elemental silicon (Si), N at an interstitial site adjacent to a substitutional Bi impurity (N_i–Bi_Si), charge 0, Cs symmetry; HSE06 at r²SCAN's lattice; mean N–Si distance over 3 neighbors of the defect N atom in a 64-site cell with one k-point 1.730 Å
[Ge(C6H6O7)(OH)2(H2O)2] in water, octahedral, singlet, ligand bound by 1 alcohol O and 1 carboxyl O, protonated at carboxyl O ×2; ligand, in any protonation state: citrate; B3LYP-D4/C-PCM with 12 explicit outer waters; mean bond length from Ge to the ligand's alcohol O 1.876 Å; average bond distance between Ge and the carboxyl O of the ligand 1.960 Å; ⟨r(Ge–O_OH)⟩ 1.841 Å; mean bond length ⟨Ge–O_w⟩ 1.995 Å; number of hydrogen bonds accepted from the solute by outer-shell water molecules 7; H-bond count with outer waters (solute as acceptor) 6
α-quartz SiO2(0001) with 9.7 F per nm², recoil ejection of SiF2 from the surface, kick along the outward normal to the group SiF2 as a whole, which has 2 Si-O bonds to the surface and whose Si lies 1.29 Å below the highest atom, 1.44 nm² cell at 0 K, one trajectory after a recoil of 17.83 eV; r²SCAN molecular dynamics (remark: may be off, as the trajectory didn't conserve energy well); restoring force on SiF2 at 235.35 fs -0.59 eV/Å; restoring force on SiF2 at 295.35 fs 0.63 eV/Å; restoring force on SiF2 at 361.56 fs 0.21 eV/Å
zinc-blende GaP (F-43m), O on P's site, charge 0, spin 1/2, about C3v symmetry; DD-PBE0 on HSE06 geometries; total spin population on the Ga atoms 0.58 electrons; total spin population on the O atoms 0.10 electrons; total spin population on the P atoms 0.32 electrons
Cu(111) with adsorbed AlI3; RPBE//rev-vdW-DF2 (remark: the same calculation in rev-vdW-DF2 missed its lab check on binding energies); harmonic Gibbs free energy of adsorption at 10 Pa and 200 °C 0.35 eV; harmonic Gibbs free energy of adsorption at 10 Pa and 300 °C 0.61 eV; harmonic Gibbs free energy of adsorption at 10 Pa and 400 °C 0.86 eV
Ge in place of one Mo atom 0.7 Å below the stepped Mo(321) surface; rev-vdW-DF2; Ge height above the topmost atoms of the clean surface -0.50 Å; Δr(Ge) relative to the lattice site 0.28 Å; nearest-neighbor Ge–Mo distance 2.67 Å; partial charge on Ge from Bader analysis -0.43 e; maximum displacement of the host atoms 0.09 Å
the gas-phase dissociative electron attachment e⁻ + SiCl2(NCO) → SiCl2 + NCO⁻; CCSD(T)//ωB97X-D3(BJ) (remark: not checked against measurements); 0 K thermochemical limit for the reaction -0.45 eV
F on O's site in amorphous In-Ga-Zn oxide (In:Ga:Zn = 1:4:1), at an O site originally bonded to Ga at 1.80 Å, Ga at 1.81 Å, Ga at 2.03 Å; r²SCAN (remark: a learned potential made the glass; not checked against measurements; one site in one model); energy change on filling the oxygen vacancy from ½F2 (charge 0 before and +1 after, Fermi level at the conduction band edge, negative if favourable) -4.00 eV; energy change on filling the oxygen vacancy from ½F2 (charge +2 before and +1 after, Fermi level at the conduction band edge, negative if favourable) -5.51 eV
SiO2/Si0.75Ge0.25(001) strained to Si, Si atom (bonded to 2 Si at 2.34 to 2.35 Å and 1 Ge at 2.39 Å; 0.0 Å from the defect's centre; 0.7 Å into the Si0.75Ge0.25 from the interface) at a Si dangling bond (backed by two Si and one Ge, a model of the Pb1 centre) (charge -1; 0.7 Å into the Si0.75Ge0.25 from the interface) in a stack; r²SCAN ΔSCF on HSE06 geometries (remark: atoms' shifts narrowly missed their lab check; one small model of the interface; the alloy is an ordered stand-in; the frozen core made Si's shifts 12% too large in test molecules); ΔBE (Si 2p, same atom, with defect minus without) -1.57 eV
unpassivated, adsorbate-free Si(001) surface, 2×1, reaction SiH2Cl2(g) → SiHCl2* + H* (dissociative adsorption; SiHCl2 goes to the As atom and H to the Si atom) at the two atoms of one dimer (bare Si and bare As), 2.36 nm² cell; RPBE//r²SCAN+rVV10 (remark: not checked against measurements); binding energy before reaction (negative if bound) 0.21 eV; E(product) − E(separated reactants) -0.49 eV
perovskite BaTiO3 with 6 Zr for Ti in 8 formula units, one quasi-random cell, stress-free; HSE06 on r²SCAN+rVV10 geometries (remark: not checked against measurements); relative energy ΔE referenced to 0.25 perovskite BaTiO3 and 0.75 perovskite BaZrO3 23.4 meV per formula unit
trigonal niobium subnitride (Nb2N) (P-31m, No. 162), migration of the H interstitial, no tunneling, in the slowest direction, along [001]; r²SCAN+rVV10 + harmonic transition-state theory on rescaled r²SCAN geometries and vibrations (remark: not checked against measurements; reaching this path from the most stable site may cost more); log10 of the diffusion coefficient in m²/s at 100 °C -19.9; log10 of the diffusion coefficient in m²/s at 400 °C -13.6; log10 of the diffusion coefficient in m²/s at 800 °C -10.8; apparent activation energy of the diffusion coefficient at 400 °C 1.03 eV; log10 D_0 (D_0 in m²/s, T = 400 °C) -5.9